According to DFT (PBEsol), CuGaCd in Pmmm, #47 (-1.5% isotropic strain within the (001) plane) has a maximum distance from Cu to its first-shell neighbors of 2.732 Å. At the DFT (PBEsol) level, NbCoCu in Imma, #74 (-2.4% uniaxial strain parallel to [001]) shows a maximum distance from Cu to its first-shell neighbors of 2.372 Å and an average lateral strain of 0.941 %. At the DFT (PBEsol) level, Cu2NiSn in Pm, #6 (-1% uniaxial strain parallel to [100]) shows a maximum distance from Cu to its first-shell neighbors of 2.818 Å and an average lateral strain of 0.356 %. According to DFT (r2SCAN), příbramite (CuSbSe2) in Pnma (-1.5% biaxial strain in the (001) plane) has a maximum distance from Cu to its first-shell neighbors of 2.413 Å and a lattice strain perpendicular to the (001) planes of 1.420 %. At the DFT (r2SCAN) level, Cu3Se2 in Cmm2, #35 (-3.6% isotropic strain within the (001) plane) shows a maximum distance from Cu to its first-shell neighbors of 2.575 Å and a lattice strain perpendicular to the (001) planes of 4.754 %. According to DFT (r2SCAN), Au2Cu2In3Sn in Pmm2, #25 (+2% isotropic strain within the (010) plane) has a maximum distance from Cu to its first-shell neighbors of 3.159 Å and a lattice strain perpendicular to the (010) planes of -3.237 %. According to DFT (PBEsol), Mn3CuZn4 in Cmmm, #65 has a maximum distance from Cu to its first-shell neighbors of 2.730 Å. At the DFT (PBE) level, LuCu6Al6 in Immm, #71 (-1.6% isotropic strain within the (001) plane) shows a maximum distance from Cu to its first-shell neighbors of 2.683 Å and a lattice strain perpendicular to the (001) planes of 0.981 %.